{"compound": "Sm2Mg3Zn", "space_group": "R-3m", "method": "PBEsol", "energy to lift an f electron into the empty bands, in the Hubbard-I limit [eV]": 5.3}
{"compound": "PbAuPr", "space_group": "P6₃/mmc", "method": "PBEsol", "energy to lift an f electron into the empty bands, in the Hubbard-I limit [eV]": 4.1}
{"compound": "TaEuBa₂O₆", "space_group": "I4/m", "method": "PBEsol", "energy to lift an f electron into the empty bands, in the Hubbard-I limit [eV]": 7.2}
{"compound": "ZnEu₂O₂Cl₄", "space_group": "P4̄m2", "method": "PBEsol", "energy to lift an f electron into the empty bands, in the Hubbard-I limit [eV]": 8.5}
{"compound": "GdNaSiS₄", "space_group": "Pnma", "method": "PBEsol", "energy to lift an f electron into the empty bands, in the Hubbard-I limit [eV]": 9.2}
{"compound": "U3Cu4Ge4", "space_group": "Immm", "method": "PBEsol", "energy to lift an f electron into the empty bands, in the Hubbard-I limit [eV]": 3.3}
{"compound": "CoUC₂", "space_group": "P4/nmm", "method": "PBEsol", "energy to lift an f electron into the empty bands, in the Hubbard-I limit [eV]": 2.9}
{"compound": "CeMgGa", "space_group": "P-62m", "method": "PBEsol", "energy to lift an f electron into the empty bands, in the Hubbard-I limit [eV]": 1.7}
{"compound": "YbKO₂", "space_group": "P6₃/mmc", "method": "PBEsol", "energy to lift an f electron into the empty bands, in the Hubbard-I limit [eV]": 6.8}
{"compound": "antiperovskite SnSm₃N", "method": "PBEsol", "energy to lift an f electron into the empty bands, in the Hubbard-I limit [eV]": 5.4}
{"compound": "TiEuNaO₄", "space_group": "Cmcm", "method": "PBEsol", "energy to lift an f electron into the empty bands, in the Hubbard-I limit [eV]": 7.9}